First-principles data

At the r2SCAN+rVV10 level, PdInSb (F-43m) shows an average surface energy of the equilibrium crystal shape of 0.821 J m-2, a surface area fraction of the dominant form on the equilibrium crystal shape of 37 %, a degree of flatness of the equilibrium particle shape of 1, a particle elongation (Gibbs–Wulff construction) of 1, a Wadell sphericity of the Wulff polyhedron of 0.97 and a ΔE_f (5 nm particle) of -0.257 eV/atom. At the r2SCAN+D4 level, trigonal GeSb4Te7 shows an average surface energy of the equilibrium crystal shape of 0.24 J m-2, a surface area fraction of the dominant form on the equilibrium crystal shape of 53 %, a degree of flatness of the equilibrium particle shape of 2.49, a particle elongation (Gibbs–Wulff construction) of 1, a Wadell sphericity of the Wulff polyhedron of 0.80 and a ΔE_f (5 nm particle) of -0.041 eV/atom. At the r2SCAN+rVV10 level, Cd4MnTe5 (I-4) (face: (1 3 1)) shows an average surface energy of the equilibrium crystal shape of 0.40 J m-2, a surface area fraction of the dominant form on the equilibrium crystal shape of 64 %, a degree of flatness of the equilibrium particle shape of 1, a particle elongation (Gibbs–Wulff construction) of 1.03, a Wadell sphericity of the Wulff polyhedron of 0.914 and a ΔE_f (5 nm particle) of -0.407 eV/atom. At the DFT (PBEsol) level, LaMn2Si2 (I4/mmm) shows an average surface energy of the equilibrium crystal shape of 1.74 J m-2, a degree of flatness of the equilibrium particle shape of 1.24, a particle elongation (Gibbs–Wulff construction) of 1, a Wadell sphericity of the Wulff polyhedron of 0.95 and a ΔE_f (5 nm particle) of -0.305 eV/atom. According to r2SCAN meta-GGA, brannerite-type MnV2O6 has an average surface energy of the equilibrium crystal shape of 0.669 J m-2, a surface area fraction of the dominant form on the equilibrium crystal shape of 30 %, a degree of flatness of the equilibrium particle shape of 1.27, a particle elongation (Gibbs–Wulff construction) of 1.05 and a ΔE_f (5 nm particle) of -2.397 eV/atom. According to r2SCAN meta-GGA, ScHf2Ir3 (P4/mmm) has an average surface energy of the equilibrium crystal shape of 1.65 J m-2, a degree of flatness of the equilibrium particle shape of 1.08, a particle elongation (Gibbs–Wulff construction) of 1, a Wadell sphericity of the Wulff polyhedron of 0.91 and a ΔE_f (5 nm particle) of -0.790 eV/atom. According to r2SCAN+rVV10, BiZr4Te3 (P-6m2) has an average surface energy of the equilibrium crystal shape of 1.24 J m-2, a surface area fraction of the dominant form on the equilibrium crystal shape of 55 %, a degree of flatness of the equilibrium particle shape of 1, a particle elongation (Gibbs–Wulff construction) of 1.15, a Wadell sphericity of the Wulff polyhedron of 0.95 and a ΔE_f (5 nm particle) of -0.656 eV/atom. At the r2SCAN meta-GGA level, Ba3TeO6 (R-3) shows an average surface energy of the equilibrium crystal shape of 0.89 J m-2, a surface area fraction of the dominant form on the equilibrium crystal shape of 34 %, a degree of flatness of the equilibrium particle shape of 1, a particle elongation (Gibbs–Wulff construction) of 1.09, a Wadell sphericity of the Wulff polyhedron of 0.95 and a ΔE_f (5 nm particle) of -2.361 eV/atom. At the r2SCAN meta-GGA level, Hf3AlB8 (P6/mmm) shows an average surface energy of the equilibrium crystal shape of 2.68 J m-2, a surface area fraction of the dominant form on the equilibrium crystal shape of 58 %, a degree of flatness of the equilibrium particle shape of 1.089, a Wadell sphericity of the Wulff polyhedron of 0.94 and a ΔE_f (5 nm particle) of -0.555 eV/atom. According to r2SCAN meta-GGA, NiIrP (Pnma) has an average surface energy of the equilibrium crystal shape of 1.615 J m-2, a surface area fraction of the dominant form on the equilibrium crystal shape of 27 %, a degree of flatness of the equilibrium particle shape of 1.03, a particle elongation (Gibbs–Wulff construction) of 1.02, a Wadell sphericity of the Wulff polyhedron of 0.96 and a ΔE_f (5 nm particle) of -0.270 eV/atom. At the r2SCAN+rVV10 level, ZrGeTe (P4/nmm) shows an average surface energy of the equilibrium crystal shape of 0.55 J m-2, a surface area fraction of the dominant form on the equilibrium crystal shape of 68 %, a degree of flatness of the equilibrium particle shape of 4.719, a particle elongation (Gibbs–Wulff construction) of 1, a Wadell sphericity of the Wulff polyhedron of 0.64 and a ΔE_f (5 nm particle) of -0.771 eV/atom. At the r2SCAN meta-GGA level, TiTaSi (I4/mmm) shows an average surface energy of the equilibrium crystal shape of 2.16 J m-2, a degree of flatness of the equilibrium particle shape of 1, a particle elongation (Gibbs–Wulff construction) of 1.26, a Wadell sphericity of the Wulff polyhedron of 0.92 and a ΔE_f (5 nm particle) of -0.329 eV/atom.